First-principles data

DFT (r2SCAN) predicts that AcGaWO6 in P312 has an electron effective mass of 1.00 electron masses.
r²SCAN+rVV10 gives RbNaS in P4/nmm an electron effective mass of 0.31 electron masses.
r²SCAN+U+rVV10 predicts that Rb3Mn2Br5Cl2 in I4/mmm has an electron effective mass of 0.44 electron masses.
r²SCAN+U predicts that Tl4MoF7 in C2/m has an electron effective mass of 1.00 electron masses.
r²SCAN+rVV10 gives Tl2Pb(SeO4)2 in R-3m an electron effective mass of 0.69 electron masses.
DFT (r2SCAN) gives Li3NdSe3 in R-3 an electron effective mass of 1.10 electron masses.
r²SCAN+rVV10 gives Sr2HgO2I2 in C2/m an electron effective mass of 0.45 electron masses.
r²SCAN+rVV10 predicts that Li3CeY2Te6 in C2/m has an electron effective mass of 0.51 electron masses.
r²SCAN+rVV10 gives Rb6I3Br2Cl in C2/m an electron effective mass of 0.38 electron masses.
DFT (r2SCAN) predicts that Sr4Sb6O19 in I23 has an electron effective mass of 0.40 electron masses.
DFT (r2SCAN) predicts that RbSrInO3 in Cmcm has an electron effective mass of 0.39 electron masses.
r²SCAN+U gives SrEuNiWO6 in F-43m an electron effective mass of 3.30 electron masses.
DFT (r2SCAN) predicts that InGaIrO6 in P-31c has an electron effective mass of 2.60 electron masses.
r²SCAN+U gives orthorhombic SmTiO3 an electron effective mass of 2.70 electron masses.
r²SCAN+rVV10 predicts that Y3In3HfSe8 in R-3m has an electron effective mass of 0.59 electron masses.
r²SCAN+rVV10 predicts that Tl2AgPaTe4 in P2/m has an electron effective mass of 5.30 electron masses.
DFT (r2SCAN) predicts that SrLu2O4 (strontium lutetium oxide) in Cmcm has an electron effective mass of 0.64 electron masses.
r²SCAN+U+rVV10 predicts that MgMnI4 in C2/m has an electron effective mass of 1.50 electron masses.
DFT (r2SCAN) predicts that Na4CrO5 in I4 has an electron effective mass of 27.00 electron masses.
r²SCAN+rVV10 predicts that CsTlTiCl6 in P312 has an electron effective mass of 19.00 electron masses.
r²SCAN+U gives Mn3(SeO3)3·H2O in P-1 an electron effective mass of 13.00 electron masses.
DFT (r2SCAN) gives Ba3HfTi2O9 in P-3m1 an electron effective mass of 0.82 electron masses.
r²SCAN+U+rVV10 predicts that CrF5 (chromium(V) fluoride) in C2/c has an electron effective mass of 13.00 electron masses.
DFT (r2SCAN) predicts that MgV2Rh3Sb3 in Cc has an electron effective mass of 1.30 electron masses.
DFT (r2SCAN) predicts that Mg3Nb2O8 in Cmce has an electron effective mass of 3.40 electron masses.
HSE06 + SOC predicts that PtSnTe in Pca21 has an electron effective mass of 0.42 electron masses.
r²SCAN+rVV10 gives CsScSe4 in P4/nbm an electron effective mass of 0.65 electron masses.
r²SCAN+rVV10 gives C18H22I2N2O7 in C2 an electron effective mass of 6.90 electron masses.
Experimentally, SiO2 (amorphous) has an electron mass of 0.5 m_e (film, tunnelling effective mass, thermally grown thin oxide, Fowler-Nordheim tunnelling). DFT (r2SCAN) gives SiO2 (silicon(IV) oxide) in C2/m an electron effective mass of 0.65 electron masses.
DFT (r2SCAN) gives ternary skutterudite Ge3Ir2S3 an electron effective mass of 1.90 electron masses.
r²SCAN+U predicts that AcCrRuO6 in C2 has an electron effective mass of 5.40 electron masses.
r²SCAN+rVV10 predicts that C15H15ClO6 in P21 has an electron effective mass of 10.00 electron masses.